Calculated properties

Within r2SCAN+rVV10, Ba2Ga (I4/mmm) is found to have a unscreened plasma energy of free electrons of 3.58 eV, a least unscreened plasma energy over polarisations of 2.38 eV, a lowest plasmon of 8.69 eV, a plasmonic quality −ε1/ε2 at 633 nm of 0.34, a sunlight absorbed by an opaque piece of 44 % and a daylight through a 10 nm film of 41 %.
Within r²SCAN, Hf3N8ScZr3 (R-3m, No. 166) is found to have a unscreened plasma energy of free electrons of 5.42 eV, a least unscreened plasma energy over polarisations of 5.36 eV, a lowest plasmon of 14.64 eV, a sunlight absorbed by an opaque piece of 46 %, a daylight through a 10 nm film of 77 % and a width of hyperbolic range of 0.00 eV.